{"compound": "Sn₆CuCa₂", "space_group": "#38", "method": "DFT-r2SCAN", "3d orbital population per Cu atom (occupied states)": 9.7, "DOS-weighted average of E − EF over occupied Cu 3d states [eV]": -3.66, "5s orbital population per Sn atom (occupied states)": 1.5, "DOS-weighted average of E − EF over occupied Sn 5s states [eV]": -7.22, "5p orbital population per Sn atom (occupied states)": 2.9, "DOS-weighted average of E − EF over occupied Sn 5p states [eV]": -2.69}
{"compound": "Cu₃Mg₂Sc", "space_group": "#123", "method": "DFT-r2SCAN", "3d orbital population per Sc atom (occupied states)": 2.1, "DOS-weighted average of E − EF over occupied Sc 3d states [eV]": -1.97, "3d orbital population per Cu atom (occupied states)": 9.8, "DOS-weighted average of E − EF over occupied Cu 3d states [eV]": -3.25}
{"compound": "SnAu₂BaTe₄", "space_group": "#23", "method": "r2SCAN+rVV10", "5p orbital population per Sn atom (occupied states)": 2.3, "5s orbital population per Te atom (occupied states)": 1.8, "normalized first moment of the occupied Te 5s projected density of states about the VBM [eV]": -11.39, "5p orbital population per Te atom (occupied states)": 4.6, "normalized first moment of the occupied Te 5p projected density of states about the VBM [eV]": -2.79}
{"compound": "ZrGe₂O₆", "space_group": "#162", "method": "DFT-r2SCAN", "4d orbital population per Zr atom (occupied states)": 1.6, "normalized first moment of the occupied Zr 4d projected density of states about the VBM [eV]": -3.22, "4s orbital population per Ge atom (occupied states)": 0.6, "normalized first moment of the occupied Ge 4s projected density of states about the VBM [eV]": -7.35, "4p orbital population per Ge atom (occupied states)": 0.9, "normalized first moment of the occupied Ge 4p projected density of states about the VBM [eV]": -4.38}
{"compound": "In₃Ag₃Zr₂", "space_group": "#47", "method": "DFT-r2SCAN", "5p orbital population per In atom (occupied states)": 2.3, "DOS-weighted average of E − EF over occupied In 5p states [eV]": -2.73}
{"compound": "In₄AgBa", "space_group": "#63", "method": "DFT-r2SCAN", "5p orbital population per Ba atom (occupied states)": 5.9, "DOS-weighted average of E − EF over occupied Ba 5p states [eV]": -13.79, "4d orbital population per Ag atom (occupied states)": 9.7, "DOS-weighted average of E − EF over occupied Ag 4d states [eV]": -5.39, "5s orbital population per In atom (occupied states)": 1.3, "DOS-weighted average of E − EF over occupied In 5s states [eV]": -5.13}
{"compound": "CoYB₅O₁₀", "space_group": "#14", "method": "r2SCAN+U", "4d orbital population per Y atom (occupied states)": 1.1, "normalized first moment of the occupied Y 4d projected density of states about the VBM [eV]": -3.46, "3d orbital population per Co atom (occupied states)": 7.2, "normalized first moment of the occupied Co 3d projected density of states about the VBM [eV]": -2.25, "2p orbital population per B atom (occupied states)": 1.1, "normalized first moment of the occupied B 2p projected density of states about the VBM [eV]": -5.78}
{"compound": "PtCu₂F₆", "space_group": "#15", "method": "r2SCAN+U+rVV10", "3d orbital population per Cu atom (occupied states)": 9.2, "DOS-weighted average of E − EF over occupied Cu 3d states [eV]": -4.60, "5d orbital population per Pt atom (occupied states)": 8.1, "DOS-weighted average of E − EF over occupied Pt 5d states [eV]": -3.72, "2p orbital population per F atom (occupied states)": 5.6, "DOS-weighted average of E − EF over occupied F 2p states [eV]": -5.85}